Computed values

[DFT-r2SCAN] Cu2InGaS4 (I-42m): mh* (harmonic average over directions) = 0.358 m_e
[DFT-r2SCAN] In2HgSe2Te2 (C2): mh* (harmonic average over directions) = 0.211 m_e
[TM] Au3NbTe4 (P-43m): mh* (harmonic average over directions) = 0.290 m_e
[r2SCAN+D3(BJ)] Sn2HfS6 (R-3): mh* (harmonic average over directions) = 0.717 m_e
[AM05] Zn4SeTe3 (Amm2): mh* (harmonic average over directions) = 0.190 m_e
[DFT (LDA)] magnesium metaphosphate (P-31m): mh* (harmonic average over directions) = 2.401 m_e
[AM05] YSeF (P4/nmm) (remark: doubtful): mh* (harmonic average over directions) = 0.523 m_e
[MS-PBEl] Ag2SrS2 (I4_1/amd): mh* (harmonic average over directions) = 0.518 m_e
[TPSS] Al6P5Sb (P3m1) (remark: doubtful: the gap is so narrow that the bands may be inverted): mh* (harmonic average over directions) = 0.285 m_e
[r2SCAN+D3(BJ)] SnAl2CaO6 (R3) (remark: doubtful): mh* (harmonic average over directions) = 2.576 m_e
[TASK] Zn3Cd3Se2Te4 (P3m1): mh* (harmonic average over directions) = 0.377 m_e
[DFT-PBEsol] SnRb2BrCl3I2 (Fmm2) (remark: doubtful): mh* (harmonic average over directions) = 0.860 m_e
[DFT-PBEsol] GaAl2B2N5 (Imm2): mh* (harmonic average over directions) = 0.920 m_e, arithmetic mean of the Voigt and Reuss shear moduli = 161.7 GPa, E_Hill = 399.2 GPa, ν_VRH = 0.234, calculated Vickers hardness (empirical relation) = 24.42 GPa
[r2SCAN+D3(BJ)-ATM] YCO3F (P-62m) (remark: doubtful): mh* (harmonic average over directions) = 2.068 m_e
[SCAN] AlIrHfCa (F-43m) (remark: doubtful): mh* (harmonic average over directions) = 0.627 m_e
[r2SCAN+D3(BJ)] CaAs2S4 (R-3m): mh* (harmonic average over directions) = 1.020 m_e
[DFT-PBEsol] CaHe2SnF6 (Fm-3m) (remark: doubtful): mh* (harmonic average over directions) = 4.226 m_e
[r2SCAN+D3(BJ)] GaIn2Sc3N6 (P3m1): mh* (harmonic average over directions) = 0.696 m_e
[DFT-PBEsol] Na2BaS2 (I4/mmm): mh* (harmonic average over directions) = 0.651 m_e, arithmetic mean of the Voigt and Reuss shear moduli = 15.37 GPa, E_Hill = 40.78 GPa, stiffness matrix element C11 = 80.61 GPa, stiffness matrix element C12 = 13.44 GPa
[TASK] NSe2O (P-1) (remark: doubtful): mh* (harmonic average over directions) = 2.642 m_e
[DFT-r2SCAN] GaInBSb3 (Cc): mh* (harmonic average over directions) = 0.111 m_e
[r2SCAN+SOC] IrKS2 (P-3m1): mh* (harmonic average over directions) = 1.074 m_e
[WC] SrCs2H4 (I4/mmm): mh* (harmonic average over directions) = 1.037 m_e, arithmetic mean of the Voigt and Reuss shear moduli = 11.15 GPa, E_Hill = 27.20 GPa, stiffness matrix element C11 = 38.06 GPa, stiffness matrix element C12 = 5.06 GPa
[DFT-PBEsol] Al2SeSTe (Cc) (remark: doubtful): mh* (harmonic average over directions) = 1.748 m_e
[r2SCAN+D3(BJ)] Ba3AsBr3 (Pm-3m): mh* (harmonic average over directions) = 0.372 m_e
[GLLB-SC] SnCdZnMgSe4 (I-4): mh* (harmonic average over directions) = 1.148 m_e
[DFT (LDA)] Li2NaAs (R3m) (remark: doubtful): mh* (harmonic average over directions) = 0.245 m_e
[r2SCAN+D3(BJ)] Zn5S3SeTe (Imm2) (remark: doubtful): mh* (harmonic average over directions) = 0.491 m_e
[PBEsol+U] AlCrCl6 (R-3): mh* (harmonic average over directions) = 0.930 m_e, maximum local spin moment = 3.258 μ_B
[MGGAC] TiAg2BeSe4 (I-42m): mh* (harmonic average over directions) = 1.987 m_e
[r2SCAN+rVV10] Sn2ZnCdO6 (R3): mh* (harmonic average over directions) = 2.590 m_e
[DFT-PBEsol] Ga2AuCuS4 (I-4): mh* (harmonic average over directions) = 0.243 m_e, arithmetic mean of the Voigt and Reuss shear moduli = 26.23 GPa, E_Hill = 71.31 GPa, stiffness matrix element C11 = 109.5 GPa, stiffness matrix element C12 = 72.40 GPa